DFT results

1. BaMgCoF<sub>7</sub> (P2<sub>1</sub>/c, No. 14): r2SCAN+U number of electrons in occupied 5p states per Ba atom 6.0, occupied Ba 5p band center relative to the valence band maximum -8.63 eV, number of electrons in occupied 3d states per Co atom 6.6, occupied Co 3d band center relative to the valence band maximum -4.25 eV, number of electrons in occupied 2p states per F atom 5.8, occupied F 2p band center relative to the valence band maximum -1.87 eV
2. Pr<sub>7</sub>SiBr<sub>12</sub> (R-3, No. 148): r2SCAN+rVV10 number of electrons in occupied 5d states per Pr atom 2.0, praseodymium 5d band centre (filled states only, Fermi level at zero) -3.16 eV, number of electrons in occupied 3p states per Si atom 2.9, silicon 3p band centre (filled states only, Fermi level at zero) -1.95 eV, number of electrons in occupied 4p states per Br atom 5.3, bromine 4p band centre (filled states only, Fermi level at zero) -4.94 eV
3. LaYC<sub>3</sub> (I2<sub>1</sub>3, No. 199): DFT (r2SCAN) number of electrons in occupied 2p states per C atom 3.0, carbon 2p band centre (filled states only, Fermi level at zero) -4.71 eV
4. TaP<sub>4</sub>S<sub>6</sub>Cl<sub>5</sub> (P-1, No. 2): r2SCAN+rVV10 number of electrons in occupied 5d states per Ta atom 3.3, number of electrons in occupied 3p states per P atom 3.0, number of electrons in occupied 3p states per S atom 4.3, occupied S 3p band center relative to the valence band maximum -2.68 eV, number of electrons in occupied 3p states per Cl atom 5.3, occupied Cl 3p band center relative to the valence band maximum -2.58 eV
5. VCr5Ga2 (P-4m2): DFT (r2SCAN) number of electrons in occupied 4p states per Ga atom 2.5, gallium 4p band centre (filled states only, Fermi level at zero) -3.38 eV
6. Sr<sub>2</sub>AgGaN (P2<sub>1</sub>/m, No. 11): DFT (r2SCAN) number of electrons in occupied 4d states per Ag atom 9.8, silver 4d band centre (filled states only, Fermi level at zero) -5.00 eV, number of electrons in occupied 4s states per Ga atom 1.4, gallium 4s band centre (filled states only, Fermi level at zero) -5.62 eV, number of electrons in occupied 4p states per Ga atom 2.0, gallium 4p band centre (filled states only, Fermi level at zero) -2.57 eV
7. LaRh<sub>2</sub>Si<sub>2</sub> (P4/nmm, No. 129): DFT (r2SCAN) number of electrons in occupied 3p states per Si atom 2.7, silicon 3p band centre (filled states only, Fermi level at zero) -3.54 eV
8. NiB2S4O16 (C2/c): r2SCAN+U number of electrons in occupied 2p states per O atom 4.8, occupied O 2p band center relative to the valence band maximum -3.27 eV
9. Ca<sub>2</sub>Pt<sub>3</sub>AuGa<sub>4</sub> (P-4m2, No. 115): DFT (r2SCAN) number of electrons in occupied 5d states per Pt atom 9.1, platinum 5d band centre (filled states only, Fermi level at zero) -3.58 eV, number of electrons in occupied 5d states per Au atom 9.6, gold 5d band centre (filled states only, Fermi level at zero) -5.31 eV, number of electrons in occupied 4s states per Ga atom 1.3, gallium 4s band centre (filled states only, Fermi level at zero) -6.82 eV
10. Hf<sub>2</sub>Zr<sub>2</sub>Ni<sub>2</sub>In<sub>5</sub> (P2/m, No. 10): DFT (r2SCAN) number of electrons in occupied 5s states per In atom 1.1, indium 5s band centre (filled states only, Fermi level at zero) -6.08 eV, number of electrons in occupied 5p states per In atom 2.2, indium 5p band centre (filled states only, Fermi level at zero) -3.05 eV
11. C20H10F2N2O2 (P21/c): r2SCAN+rVV10 number of electrons in occupied 2p states per N atom 3.5, occupied N 2p band center relative to the valence band maximum -6.65 eV, number of electrons in occupied 2p states per F atom 5.2, occupied F 2p band center relative to the valence band maximum -6.98 eV
12. AgRuO4 (P-1): DFT (r2SCAN) number of electrons in occupied 4d states per Ag atom 9.6, occupied Ag 4d band center relative to the valence band maximum -2.59 eV, number of electrons in occupied 4d states per Ru atom 5.6, occupied Ru 4d band center relative to the valence band maximum -4.72 eV, number of electrons in occupied 2p states per O atom 4.6, occupied O 2p band center relative to the valence band maximum -4.38 eV
13. CoGaCrO<sub>4</sub> (P4<sub>1</sub>22, No. 91): r2SCAN+U number of electrons in occupied 3d states per Cr atom 4.1, occupied Cr 3d band center relative to the valence band maximum -2.36 eV, number of electrons in occupied 2p states per O atom 5.1, occupied O 2p band center relative to the valence band maximum -3.74 eV
14. Li<sub>2</sub>Mg<sub>2</sub>MnFe(PO<sub>4</sub>)<sub>4</sub> (P1, No. 1): r2SCAN+U number of electrons in occupied 2p states per O atom 5.1, occupied O 2p band center relative to the valence band maximum -3.10 eV
15. MgNiSb (Pnma, No. 62): DFT (r2SCAN) number of electrons in occupied 3d states per Ni atom 9.0, nickel 3d band centre (filled states only, Fermi level at zero) -1.82 eV, number of electrons in occupied 5s states per Sb atom 1.7, antimony 5s band centre (filled states only, Fermi level at zero) -10.11 eV, number of electrons in occupied 5p states per Sb atom 4.3, antimony 5p band centre (filled states only, Fermi level at zero) -3.64 eV
16. Zr4SbAsP2 (P-6m2): DFT (r2SCAN) number of electrons in occupied 4s states per As atom 1.6, arsenic 4s band centre (filled states only, Fermi level at zero) -11.20 eV, number of electrons in occupied 4p states per As atom 3.8, arsenic 4p band centre (filled states only, Fermi level at zero) -3.20 eV, number of electrons in occupied 3p states per P atom 3.7, phosphorus 3p band centre (filled states only, Fermi level at zero) -4.15 eV